Simulation summary

amorphous 2:3:1 indium-gallium-zinc oxide, O atom (bonded to 2 In, 1 Ga and 1 Zn; 3.47 Å from the defect) at interstitial H (charge +1; as a hydroxyl; nearest metals Ga at 2.6 Å, In at 2.6 Å, Ga at 2.7 Å, In at 2.8 Å and In at 3.0 Å)
functional: HSE06 on r²SCAN geometries
remark: such values missed their lab check; a learned potential made the glass
¹⁷O quadrupole coupling C_Q (eQV_zz/h): -2.68 MHz

adsorbed CC(O)CHCO on Mo(111)
functional: optB88-vdW//rev-vdW-DF2
remark: the same calculation in rev-vdW-DF2 missed its lab check
formation energy E_f with respect to gaseous CH4, H2O and H2: 3.07 eV

reaction AlCpI2* → AlCpI* + I* on Al-terminated θ-CuAl2(001)
functional: rev-vdW-DF2
breaking Al-I bond distance at the TS: 4.48 angstrom
ν_imag of the transition state (magnitude, slab frozen): 9 1/cm
net Bader charge of the adsorbate at the transition state: -1.24 e
zero-point energy contribution to the forward activation barrier: 0.00 eV

single gas-phase pair of neutral Na and Xe atoms, lowest electronic state found, relative to the separated-atom limit
functional: scalar-relativistic MP2
remark: not checked against measurements
V(r = 0.6 Å): 677.4 eV
V(r = 0.7 Å): 424.1 eV
V(r = 0.8 Å): 264.3 eV
V(r = 0.9 Å): 166.2 eV
V(r = 1 Å): 107.9 eV
V(r = 1.1 Å): 72.83 eV

(0001)-oriented β-Si3N4 covered by NH2 and NH species at respective areal densities of 6.0 and 6.0 per nm², etch step (*N)2(*NH)Si(CF3) + HF(g) → (*N)2SiF(CF3) + *NH2 (HF breaking the Si-N back bond (to *NH)), 1.50 nm² surface cell
functional: r²SCAN+rVV10
computed electronic band gap of the thin slab prior to the step, with surface states included: 4.00 eV
computed E_g of the thin slab with adsorbed products, surface states included: 3.99 eV

hydrogenated amorphous silicon carbonitride (SiCN:H) with 39% H (modelled as Si36N22C28H54), reaction Si-N + H2S → Si-SH + H-N of one molecule with one Si-N bond, at one 1.81 Å bond picked as typical, with the attacked Si bonded to 1 H, 1 N and 2 C, and the leaving N to 3 Si at angles of 109° and 123° to the bond
functional: r²SCAN+rVV10
remark: barely checked against measurements; the glass is a bond-switching model; probably about 0.2 eV too low, to judge by coupled cluster on molecules
barrier to reaction from the molecule's energetically most favourable state beside the bond: 1.15 eV

α-PbO2 phase of TiO2 with 1 Dy substituting for Ti and 1 F for O per 8-formula-unit cell, energetically preferred among sampled configurations, mechanically free
functional: PBEsol
remark: the same calculation in r2SCAN+rVV10 missed its lab check; the α-PbO2-type cell is partly reconstructed; these methods wrongly put other TiO2 phases below rutile; the α-PbO2-type cell's phonons weren't tested
total energy referenced to the rutile polymorph: -32.2 meV per formula unit

AlN(0001), with NH2 on three in four of the top Al atoms and NH3 on the rest, carrying the product of N-H* + Ru(EtCp)2 → N-Ru(EtCp)* + EtCpH, reaction Ru(EtCp)* + H2 → RuH* + EtCpH, cell footprint 1.00 nm², gas pressure set to 10 Pa
functional: transition-state theory on optB88-vdW//r²SCAN+rVV10
remark: not checked against measurements; a higher saddle may lie on the way; a structure isn't fully relaxed; the polar slab has an unscreened field; the precursor's own reaction is doubtful; the product can fall back, so it assumes a further step that takes 1 s; the reference surface relaxed to a lower form
log₁₀ of the net reaction rate per surface site (s⁻¹) at 150 °C, side reactions ignored: -23.8
log₁₀ of the net reaction rate per surface site (s⁻¹) at 250 °C, side reactions ignored: -21.3
log₁₀ of the net reaction rate per surface site (s⁻¹) at 350 °C, side reactions ignored: -19.5
log₁₀ of the net reaction rate per surface site (s⁻¹) at 450 °C, side reactions ignored: -16.5

gaseous GeCl3(OCH2CF3)
functional: PBE0-D3(BJ)
shortest centre–ligand Ge–Cl bond length: 2.109 angstrom
longest Ge–Cl coordination distance at the Ge center: 2.120 angstrom
distance from the central Ge to the ligand O atom: 1.751 angstrom
q_IAO of the central Ge: 1.19 e
Bader charge of the central Ge atom: 2.13 e

quartz (SiO2) (P3221, no. 154), carbon–oxygen complex (C_{Si}–O_{i}), charge +1, spin 1/2, about C1 symmetry, nucleus: Si with 4 O at 1.61 Å, 3.2 Å from the atom with the most spin
functional: DD-PBE0 on HSE06 geometries
spin density integrated over the atom's Voronoi cell: 0.000 electrons

4H-SiC (P63mc, no. 186), palladium-for-silicon substitution (PdSi), Wyckoff 2b site, 4-fold coordinated by C, mean neighbour distance 1.89 Å
functional: r²SCAN with HSE06 band edges
most positive thermodynamically stable charge state: 2 e
lowest stable charge state q: -2 e

a-Ta2O5 with an OH site density of 4.7 sites/nm², reaction O-H* + HfCl4 → O-HfCl3* + HCl at a full inhibitor layer of acetylacetone (enol) (bound by Hacac + OH* → C5H7O2* + H2O; 3.1 per nm²), 1.27 nm² supercell
functional: ωB97M-V//r²SCAN+rVV10
remark: not checked against measurements; one patch of a glass that a learned potential made; the slab has a lower form
transition-state energy relative to the separated reactants: -1.14 eV
activation energy from the adsorbed state: 0.87 eV
shift of the transition-state energy by the inhibitor, inhibited less uninhibited surface, each at its best site: 0.23 eV
E(adsorbed products) − E(separated reactants): -1.94 eV
reaction energy between isolated reactants and isolated products: -1.59 eV

COS adsorbed on Si(100)-(2×1), with one H on each dimer atom, coverage 0.85 per nm², reacted: its S on 1 Si, its C on 1 Si, inserted into a surface bond, and in the surface 1 Si-Si bond opened
functional: ωB97M-V//r²SCAN+rVV10
remark: not checked against measurements; other products may be lower
reaction energy for chemisorption from the gas, with reaction at the surface (negative = exothermic): -0.34 eV

the reaction RuCl(CO)3* + AlH3Cl* → RuHCl(CO)3* + AlH2Cl* on Al-terminated RuAl(100)
functional: r²SCAN+rVV10//rev-vdW-DF2
remark: the same calculation in rev-vdW-DF2 missed its lab check; only an estimate, as no saddle converged
reaction barrier referenced to the separately adsorbed reactants: 1.25 eV

IrAl (Pm-3m), free-standing 1.06 nm thick (110) film, 5 atomic layers, with 7.9 F atoms/nm² adsorbed in an ordered layer on the top face, 300 K, current along [1-10]
functional: RPBE on rescaled r²SCAN geometries
remark: not checked against measurements
ballistic conductance per unit width at E − E_F = -0.2 eV: 5.36 G₀/nm
ballistic conductance per unit width at E − E_F = -0.1 eV: 5.09 G₀/nm
ballistic conductance per unit width at E − E_F = +0.1 eV: 4.59 G₀/nm
ballistic conductance per unit width at E − E_F = +0.2 eV: 3.99 G₀/nm

amorphous oxide of In and Zn in the atomic ratio 1:2, In atom (bonded to 5 O; 3.97 Å from the defect) at an O vacancy (charge +2; the missing O was bonded to 4 In; nearest metals In at 2.4 Å, In at 2.4 Å, In at 2.5 Å, In at 2.7 Å and Zn at 3.0 Å)
functional: LAK on r²SCAN geometries
remark: such values missed their lab check, which had only other elements; a learned potential made the glass; the structure isn't a minimum in HSE06
C_Q(¹¹⁵In): 245 MHz

the aqueous cleavage of the Si-H bond of SiH2(GeH3)-H (a cluster model of SiGe) by HF2⁻, 3 further explicit waters, etchant at 1 mol/L, associative path
functional: B3LYP-D4/C-PCM
remark: this method missed its lab check
increase in Gibbs energy at 25 °C across the pair of points setting the barrier in ωB97M-V: 90.1 kJ mol⁻¹

amorphous 4:1:1 indium-gallium-zinc oxide, In atom (bonded to 5 O and 1 H; to 6 O without the defect; 1.84 Å from the defect) at an O vacancy holding one H (charge -1; as H on metal; the missing O was bonded to 1 In and 2 Ga; nearest metals Zn at 1.7 Å, In at 1.8 Å, In at 2.3 Å, In at 2.4 Å and Ga at 3.5 Å)
functional: r2SCAN
remark: such values missed their lab check, which had only other elements; a learned potential made the glass; metals trap two of the electrons, and in HSE06 such forms are almost never as stable as charge +1
C_Q(¹¹⁵In): -57 MHz
η_Q: 0.74

initially bare Si0.5Ge0.5(100), with buckled dimers (p(2×2)), after adsorbing 16.3 F per nm², removal of one surface atom as SiF3(g), 1.23 nm² surface cell
functional: r²SCAN+rVV10
remark: not checked against measurements; a rebuilt layer, which a real surface needn't reach; an upper bound; one random arrangement of the alloy
minimum removal energy over the sites sampled, any ligands coming from the surface: 2.94 eV

unimolecular decomposition of RuCl2Br2(g) to RuClBr2(g) and Cl(g)
functional: CCSD(T)//ωB97X-D3(BJ)
remark: not checked against measurements; some of this molecule's thresholds have a large triples correction
0 K bond dissociation energy: 2.45 eV

an isolated pair of neutral Sn and Ir atoms, lowest electronic state found, head-on collision, by centre-of-mass energy
functional: scalar-relativistic LDA
remark: not checked against measurements; lacks spin-orbit coupling, which matters here
classical turning point at 1 eV: 1.843 angstrom
classical turning point at 3 eV: 1.794 angstrom
classical turning point at 10 eV: 1.672 angstrom
classical turning point at 30 eV: 1.491 angstrom
classical turning point at 100 eV: 1.242 angstrom

pre-reactive complex for the oxidative addition reaction PtCl2(CO) + Si2H6 → Pt(SiH3)2Cl2(CO) in the gas phase, singlet state
functional: ωB97X-D3(BJ)
length of the Si-Si bond cleaved in the reaction: 2.33 angstrom
Mayer BO for the Si-Si bond that undergoes cleavage: 0.94
Pt···Si separation for the shorter bond made in the reaction: 2.40 angstrom
platinum–silicon Mayer bond order for the shorter bond formed during the reaction: 0.60
Pt–Si distance for the longer bond formed in the reaction: 3.50 angstrom
Mayer bond order of the longer Pt-Si bond formed in the reaction: 0.00

single gas-phase pair of neutral Ba and Bi atoms, lowest electronic state found, relative to the separated-atom limit
functional: scalar-relativistic ωB97M-V
remark: not checked against measurements; lacks spin-orbit coupling, which matters here
V(r = 2 Å): 10.28 eV
V(r = 2.2 Å): 4.253 eV
V(r = 2.4 Å): 1.168 eV
V(r = 2.6 Å): -0.274 eV
V(r = 2.8 Å): -0.792 eV

an O vacancy in a stack of amorphous Al2O3 between TaN(001) electrodes, 8.8 Å from the electrode's outer plane at interface 2, in the amorphous Al2O3, at a site bonded to 3 Al, 8.0×10¹³ per cm²
functional: HSE06
remark: one site in one model; includes another atom's leaving its site; unstable Bader basins
Bader charge transfer from defect to electrode, in electrons gained by the electrode: -0.05

gas-phase ligand exchange between MoF6 and TiCl4 to form MoClF5 and TiCl3F
functional: ωB97X-D3(BJ)
d(Mo-F) for the reacting bond of reactant 1: 1.82 angstrom
Mayer bond order in reactant 1 of the Mo–F bond involved in the reaction: 0.97
atomic charge of Mo in the first reactant from Hirshfeld population analysis: 1.15 e
length of the reacting Ti–Cl bond in the second reactant: 2.16 angstrom
Mayer's bond order for the reacting titanium-chlorine bond in the second-listed reactant: 1.20
q(Ti) (Hirshfeld, second reactant): 0.42 e

amorphous In2O3, O atom (neighbours In at 2.03 Å (which has 5 O), In at 2.19 Å (6 O), In at 2.21 Å (6 O), In at 2.22 Å (5 O); 2.58 Å from the defect) at an O vacancy (charge +2; the missing O was bonded to 4 In; nearest metals In at 1.9 Å, In at 2.3 Å, In at 2.6 Å, In at 2.8 Å and In at 3.0 Å), broadened by 1 eV, energy scale aligned to the experimental peak of ZnO
functional: r²SCAN with a full core hole
remark: such values missed their lab check; a learned potential made the glass
O K-edge absorption onset at a cross section of 0.25 Mb: 532.05 eV
O K-edge XAS centroid (528–548 eV): 537.90 eV
O K-edge NEXAFS peak position (1st of 2): 534.4 eV
absorption peak position E_peak at the O K edge (peak 2 of 2): 536.2 eV

thermal ALD of Ir on Ir(111) from Ir(MeCp)(chd), then CH3CH2I, then H2, doses: 10 Pa for 2 s then 100 Pa for 10 s then 100 Pa for 10 s, with 5 s purges, chd: 1,3-cyclohexadiene
functional: a mean-field microkinetic model on optB88-vdW//rev-vdW-DF2 (worse than guessing on published processes)
remark: this model missed its lab check; the model has no sink for the precursor's carbon, so any that stays limits growth; no growth of Ir, with solid C favoured; that may be false, as this functional puts deposition too far uphill
net Ir loading per cycle at T = 100 °C: 0.00 atoms/nm²
net Ir loading per cycle at T = 200 °C: 0.00 atoms/nm²
net Ir loading per cycle at T = 300 °C: 0.00 atoms/nm²

Br-atom loss on electron ionization of gaseous TeHBr (products: TeH⁺ + Br + 2 e⁻)
functional: r²SCAN-D4//ωB97X-D3(BJ)
remark: not checked against measurements
thermochemical threshold E_th(0 K): 11.13 eV

elementary step SiH4* + Cl* ⟶ SiH3* + HCl* on Cl-precovered Rh(111) at 6.0 Cl per nm², surface cell area 1.01 nm²
functional: harmonic transition-state theory on RPBE//rev-vdW-DF2
remark: a bond is so stretched that an adsorbate may be little more than its pieces; an adsorbed state may be short-lived
log10 of the reverse rate coefficient in s⁻¹ per surface site at 300 °C, for unit coverages of the reacting species: 6.8

B2H6 adsorbed on the clean MgO(100) surface, coverage 0.71 per nm², reacted: 1 of its B on 2 Mg and 1 O, rearranged, and in the adsorbate 1 B-H bond opened
functional: rev-vdW-DF2//r²SCAN+rVV10
remark: not checked against measurements; other products may be lower
reaction energy for chemisorption from the gas, with reaction at the surface (negative = exothermic): -1.05 eV

second intermediate in the aqueous cleavage of the Ge-O bond of Ge(OH)2F-OSiH3 (a cluster model of SiGe's oxide) by H2O2 (keeping its O-O bond), 3 further explicit waters, etchant at 1 mol/L, associative path; at this point: adduct
functional: B3LYP-D4/C-PCM
length of the Ge–O bond to the leaving group: 2.047 angstrom

restructured clean m-HfO2(001) after substituting 2 F for each of 11.4 O atoms per nm², 1.05 nm² surface cell
functional: r²SCAN+rVV10
remark: a rebuilt layer, which a real surface needn't reach; from a provisional projection
bond-averaged F-Hf ICOHP for added F atoms with Hf coordination number 2: -4.15 eV
average F–Hf ICOBI of added F atoms coordinated to 2 Hf: 0.41